With DFT (r2SCAN), we obtain for a tetragonal Cu8Ag(211) slab (I4/mmm) a γ_surf of 1.62 J/m^2.
Calculations on the (31-2) surface of Rb2Zn2O3 (C2/m) with DFT (r2SCAN) yield a γ_surf of 0.45 J/m^2.
Calculations on the (001) surface of Pt5SnP (P4/mmm) with DFT (r2SCAN) yield a γ_surf of 0.97 J/m^2.
With r²SCAN+rVV10, we obtain for a tetragonal GaSn2Bi(001) slab (I-42d) a γ_surf of 0.61 J/m^2.
With r²SCAN+rVV10, we obtain for a cubic In7AlSb8(331) slab (F-43m) (remark: may be polar) a γ_surf of 0.69 J/m^2.
Calculations on the (100) surface of PbIn2S4 (Pnma) with DFT (r2SCAN) yield a γ_surf of 0.39 J/m^2.
Calculations on a tetragonal Ni3Pt4Ga(001) slab (I4/mmm) with DFT (r2SCAN) yield a γ_surf of 1.95 J/m^2.
Calculations on a tetragonal Sr4Sn3O10(110) slab (I4/mmm) with DFT (r2SCAN) yield a γ_surf of 1.26 J/m^2.
With DFT (r2SCAN), we obtain for a tetragonal Y2GeS(100) slab (I41/amd) a γ_surf of 0.79 J/m^2.
With DFT (r2SCAN), we obtain for a tetragonal ZrCu2Al5(112) slab (I4/mmm) a γ_surf of 1.44 J/m^2.
Calculations on an orthorhombic BaLa2Te4(001) slab (Pnma) with DFT (r2SCAN) yield a γ_surf of 0.37 J/m^2.
With DFT (r2SCAN), we obtain for a tetragonal Mg4Ga8TiSn3N16(102) slab (I-4m2) (remark: may be polar) a γ_surf of 2.33 J/m^2.
Calculations on a tetragonal Os3PtAl4(110) slab (P4/mmm) with DFT (r2SCAN) yield a γ_surf of 2.30 J/m^2.
Calculations on a cubic Sr3PbO4(110) slab (Pm-3m) with DFT (r2SCAN) yield a γ_surf of 0.74 J/m^2.
With DFT (r2SCAN), we obtain for the (0001) surface of Tl4V2O7 (P-3m1) a γ_surf of 0.21 J/m^2.
With DFT (r2SCAN), we obtain for an orthorhombic HfTiRe(121) slab (Imma) a γ_surf of 2.50 J/m^2.